Computed values

amorphous In-Ga-Zn oxide (In:Ga:Zn = 1:3:2), O atom (bonded to 3 Ga; 2.72 Å from the defect) at an O vacancy holding two H (charge +2; as one H on metal and a hydroxyl; the missing O was bonded to 1 Ga and 3 Zn; nearest metals Zn at 1.8 Å, Zn at 1.9 Å, Ga at 2.2 Å, Zn at 2.9 Å and Ga at 3.3 Å); r2SCAN (remark: not checked against measurements; a learned potential made the glass; without the cell's charged background, about 0.2 eV higher per unit of positive charge; with the core hole its sign may differ); O 1s binding energy shift without final-state effects, relative to the O average in the defect-free film 0.22 eV; initial-state oxygen 1s core-electron binding energy minus that of the same atom without the defect 0.57 eV
Ga on As's site near the interface of pseudomorphic Al0.25Ga0.75As on GaAs(001), 0.9 Å into the GaAs from interface 1, at a site bonded to 4 Ga; HISS (remark: one site in one model; not converged with the cell's size; the same calculation in HSE06 missed its lab check); energy of the +1/0 transition level relative to the valence-band edge of GaAs 0.19 eV; energy of the 0/-1 transition level relative to the valence-band edge of GaAs 0.46 eV; energy of the -1/-2 transition level relative to the valence-band edge of GaAs 0.90 eV